[HSE06+D3(BJ)] Zr₂PtS₄Se₂ [C2/m, No. 12]: formation enthalpy = -1.3 eV per atom
[rev-vdW-DF2] SnTe [P42/mmc], on the lattice of PtTe (remark: doubtful): near-Fermi-level density of states (DOS, window half-width ≈ 0.2 eV) = 0.528 states/eV per atom
[r2SCAN+rVV10] hafnium zirconium rhodium arsenide HfZrRh₂As₂ [P-4m2, No. 115]: formation enthalpy = -1.1 eV per atom
[LDA] Ti-Ru-Pd compound Ti₄RuPd [P4/mmm, No. 123], (001) biaxial strain, ε = -2% (remark: doubtful: the average over energy may be far from the value at the Fermi level itself, and can even change the other way): near-Fermi-level density of states (DOS, window half-width ≈ 0.2 eV) = 0.745 states/eV per atom